First-principles data

compound; space group; case; method; remark; result
HfPt3Se5Te3; P3m1; Sb substituting for Se (site 4 of 5), 1 in 15; rev-vdW-DF2; -; mean density of states in a window of roughly ±0.4 eV centred on EF 0.305 states/eV per atom
NbLaCa2O6; R3; P incorporated on the O sublattice (PO) (next to 2 Ca, 1 La and 1 Nb), 1 out of 18; TASK; -; calculated occupied-unoccupied gap 0.855 eV
ScSbSe; P4/nmm; -; r²SCAN+rVV10; -; ΔEf -1.27 eV per atom
AuCo2Zr2; P4/mbm; -; SevenNet-l3i5 (machine-learned potential); -; ΔEf -0.44 eV per atom
Sn3ZnIr4Sr2; P-4m2; neutral Ir-on-Sn antisite (IrSn) (4-fold site), simulation box of 30 atoms; r²SCAN+D3(BJ)-ATM; -; mean density of states in a window of roughly ±0.4 eV centred on EF 0.450 states/eV per atom
AuCuCs2I6; I4/mmm; neutral I vacancy defect (VI) (6-fold site), vs. pure elements, 30 atoms/cell; HSE06; doubtful: it includes the strain energy of another functional's geometry; defect formation enthalpy ΔHf 0.61 eV
beta1-UK2F6; -; -; OFR2; -; largest atomic spin magnetic moment 1.937 Bohr magnetons
GaPd14Mn; P4/mmm; neutral Pd vacancy defect (VPd) (site 5 of 5), simulation box of 32 atoms; r2SCAN; doubtful; net spin magnetisation per cell 12.51 Bohr magnetons
SnGe9Si2; P-4m2; neutral Ge-on-Sn antisite (GeSn), vs. pure elements, 48 atoms/cell; PBEsol; -; defect formation enthalpy ΔHf -0.23 eV
Ni2NbZrGe4; P4mm; neutral Ni vacancy defect (VNi), simulation box of 32 atoms; r2SCAN; -; largest displacement magnitude among host-lattice atoms 0.230 angstrom
(001)-oriented Sn2Cu3Pd4 surface; C2/m; 15.9 Å thick film; HSE06; doubtful: it includes the strain energy of another functional's geometry; surface formation energy 1.38 J/m2
(11-20)-oriented La3GeS2 surface; P-3m1; 10.6 Å thick film; r2SCAN; -; "average distance from each atom to its closest neighbor 2.910 angstrom; extent of the slab's atomic coordinates along the surface normal 8.869 angstrom; smallest interatomic separation 2.823 angstrom"
stannite SnCdCu2Te4; -; Tl incorporated on the Cd sublattice (TlCd), 1 out of 5; LDA; -; calculated occupied-unoccupied gap 0.000 eV
Hf3BaN4; P63/mmc; Bi incorporated on the Hf sublattice (BiHf) (site 2 of 2), 1 out of 18; rev-vdW-DF2; -; mean density of states in a window of roughly ±0.4 eV centred on EF 0.266 states/eV per atom
In2Bi2Sb2Te9; Cm; ultrathin sheet, 2 layers thick; HSE06+D3(BJ); doubtful; VBM depth below vacuum 5.33 eV
Ir2ZrHfSb2; P-42m; -; PET-OMat-S (machine-learned potential); -; bulk modulus 143 GPa
(10-10)-oriented InSc2N surface; P63/mmc; 14.0 Å thick film; HSE06; -; mean density of states in a window of roughly ±0.2 eV centred on EF 0.470 states/eV per atom
Al6GaAs7; I-4m2; neutral As vacancy defect (VAs) (site 1 of 4), vs. pure elements, 28 atoms/cell; MACE-MPA-0 (machine-learned potential); -; defect formation enthalpy ΔHf 3.07 eV
Ti4Ru5Al; P4/mmm; -; PET-MAD-S 1.6 (machine-learned potential); -; bulk modulus 174 GPa
WV2TiN2; Imm2; -; MACE-MPA-0 (machine-learned potential); -; average volume per atom 11.5 A^3/atom
Zr2TiN2; C2/m; -; PET-MAD-S 1.6 (machine-learned potential); -; average volume per atom 13.5 A^3/atom
rock-salt HfC; -; Bi incorporated on the Hf sublattice (BiHf), 1 out of 16; vdW-DF3-opt1; -; mean density of states in a window of roughly ±0.4 eV centred on EF 0.228 states/eV per atom
(110)-oriented AuRuTi2 surface; P4/mmm; 4.3 Å thick film; HSE06; -; mean density of states in a window of roughly ±0.2 eV centred on EF 0.790 states/eV per atom
(010)-oriented RuTiZr2N4 surface; P21/m; 8.0 Å thick film; PBEsol; -; WF 3.41 eV